Simulation summary

At the MACE-MPA-0 (machine-learned potential) level, zinc-blende CoN shows a volume of 10 Å³ per atom.

At the HSE level, monoclinic HfMo2O8 in No. 15 ((001) plane strained biaxially by +2%, remaining dimensions unchanged) shows a theoretical band gap of 4.3 eV.

According to HSE, Cs1 Te3 V1 in No. 20 has a formation energy of -0.6 eV per atom.

According to GGA-PBEsol, Hg3 S1 Se2 in No. 156 (uniaxial strain ∥ [11-20]: -2.4%) has a lowest optical phonon at the zone centre (negative if imaginary) of 15.94 cm⁻¹.